Q: What does r2SCAN give for IrMoP (Pnma, No. 62)?
A: The interband ε2 (3 eV) is 20 and the interband ε2 (5 eV) is 13.

Q: What does r2SCAN shifted to the HSE06 gap give for wulfenite (MoPbO₄)?
A: The onset of direct absorption at 1 per μm is 3.89 eV, the calculated onset above band gap is 0.14 eV, the onset of direct absorption at 10 per μm is 3.90 eV, the direct absorption at 589 nm is 0.00 per μm and the efficiency of an ideal solar cell 0.5 μm thick by direct absorption is 0.1 %.

Q: What does HSE06 give for Ta₅Se₈ (C2/m, No. 12)?
A: The sizes of the largest moments within atomic spheres (Ta) is 0.60 μB.

Q: What does r2SCAN+rVV10 give for Cs₄PoSe (P4/mmm, No. 123)?
A: The mean electron mass is 0.33 m_e.

Task: estimate the r2SCAN+U shifted to the HSE06 gap result for Tl2NiCo3F12 (C2/m).
Answer: calculated onset above band gap 0.78 eV, onset of direct absorption at 10 per μm 3.39 eV, direct absorption at 589 nm 0.00 per μm and efficiency of an ideal solar cell 0.5 μm thick by direct absorption 8.6 %

Q: What does r2SCAN give for TiMg₂O₄ (P4₁22, No. 91)?
A: The mean Bader charge (Mg) is 1.75 e, the mean Bader charge (Ti) is 2.34 e and the mean Bader charge (O) is -1.46 e.

Task: estimate the r2SCAN+rVV10 result for FrGdZnS3 (Cmcm).
Answer: mean electron mass 1.60 m_e

Task: estimate the r2SCAN result for Zr2Ru5GaB2 (P4/mbm).
Answer: volume 13.3 Å³/atom